DFT results

With DFT-r2SCAN, we obtain for a defect pair of oxygen-site nitrogen and hafnium-site strontium in m-hafnia (+3 charge state, on the oxygen site with 3 hafnium neighbors between 2.04 and 2.14 Å) (remark: such values missed their lab check) an initial-state O 1s BE shift vs. pristine bulk (one atom, 3.2 Å from defect center) of 0.12 eV, an initial-state O 1s BE shift vs. pristine bulk (one atom, 3.3 Å from defect center) of 1.43 eV, an initial-state O 1s BE shift vs. pristine bulk (one atom, 3.6 Å from defect center) of 0.85 eV, an initial-state ΔE$_{B}$(O 1s), defective minus perfect crystal, for a single atom 4.2 Å from the defect centre (lower signed value of 2 site types there) of 0.48 eV, an initial-state O 1s core-level binding energy shift relative to the pristine crystal for an atom 4.2 Å from the defect center (higher value of 2 inequivalent site types at that distance) of 0.60 eV and an initial-state O 1s BE shift vs. pristine bulk (one atom, 4.6 Å from defect center) of 1.05 eV. Calculations on Ge on Zr's site next to Mg on Zr's site in monoclinic ZrO2 [P21/c] (charge -2) with DFT-r2SCAN (remark: such values missed their lab check) yield an initial-state O 1s core-level binding-energy shift relative to the perfect crystal (single atom 3.0 Å from the defect center, highest value among 3 inequivalent sites at that distance) of -0.20 eV, an initial-state ΔE$_{B}$(O 1s), defective minus perfect crystal, for a single atom 3.3 Å from the defect centre (lower signed value of 2 site types there) of -1.03 eV, an initial-state O 1s core-level binding energy shift relative to the pristine crystal for an atom 3.3 Å from the defect center (higher value of 2 inequivalent site types at that distance) of -0.07 eV, an initial-state O 1s BE shift vs. pristine bulk (one atom, 3.9 Å from defect center) of -0.24 eV, an initial-state O 1s BE shift vs. pristine bulk (one atom, 4.0 Å from defect center) of -0.79 eV and an initial-state O 1s BE shift vs. pristine bulk (one atom, 4.2 Å from defect center) of -0.80 eV.